Calculated properties

Q: What does PBE+D3(BJ) give for HfSnSe2Te2 (Pm)?
A: The mean atomic volume is 28.4 Å³ per atom.

Task: estimate the PET-OMAD-S (machine-learned potential) result for a neutral S vacancy in tetragonal Pb2SSe (P4/nmm) (32-atom cell, from the pure elements) (remark: doubtful: it includes the strain energy of another functional's geometry).
Answer: E_form 2.28 eV

Q: What does DFT-r2SCAN give for Al substituting for Si (site 1 of 2) in SnGeSi2O8 (Pm) (25% Al)?
A: The unit cell dimension a is 4.384 Å, the unit-cell parameter b is 2.887 Å, the cell parameter along the c axis is 8.901 Å, the average of the 6 shortest interatomic distances from the doping site is 1.903 Å and the relative change in volume per atom is 1.942 %.

Q: What does PBE+D3 give for a substitutional Zn impurity at the In site in CuPt-ordered InAlP2 (R3m) (1 in 7) (remark: doubtful: it includes the strain energy of another functional's geometry)?
A: The ΔE_sub is 0.36 eV.

Q: What does EAM (force field) give for monoclinic W2Mo5 (C2/m)?
A: The modulus of rigidity (Hill average) is 133.0 GPa, the Young's modulus (Voigt–Reuss–Hill average) is 346.4 GPa, the Hill-averaged Poisson ratio is 0.303, the longitudinal wave speed c_L in a polycrystal is 6.071 km s⁻¹, the aggregate shear-wave velocity V_S is 3.230 km s⁻¹ and the Debye characteristic temperature from elastic data is 428.4 K.

Task: estimate the DFT-PBEsol result for the (100) surface of NaZnP (P4/nmm) (12.0 Å film).
Answer: average nearest-neighbour interatomic distance 2.584 Å, height difference between the highest and lowest nuclei in the film 10.03 Å and shortest interatomic distance 2.306 Å

Task: estimate the PET-OMAD-S (machine-learned potential) result for orthorhombic K2Au8Sn3Ge (Fmm2).
Answer: maximum zone-centre phonon frequency ω_max of the modelled cell 162.6 1/cm

Task: estimate the DFT-r2SCAN result for a neutral P vacancy in orthorhombic AlB3P2Sb2 (Cmm2) (32-atom cell).
Answer: mean outward relaxation of the nearest neighbours around the defect -0.483 Å and maximum atomic displacement in the host lattice 2.260 Å

Task: estimate the DFT-PBE result for monoclinic Al4As3F3 (Cm).
Answer: shortest interatomic distance 1.740 Å

Q: What does DFT (LDA) give for rhombohedral Sc2Al3Ga (R-3m) (remark: doubtful: it includes the strain energy of another functional's geometry)?
A: The energy of mixing ΔE_mix (reference states: ScAl2 and ScGa2, both in space group Fd-3m) is -18.89 meV/atom.

Task: estimate the DFT-HSE06 result for rhombohedral Al2PAs(11-20) (R3m) (3.9 Å film).
Answer: calculated electronic band gap 2.82 eV

Q: What does DFT (LDA) give for a substitutional Sr impurity at the La site in cubic LaY3Se4 (Pm-3m) (12.5% Sr)?
A: The D(E) averaged from about 0.4 eV below to about 0.4 eV above E_F is 0.504 states/eV per atom.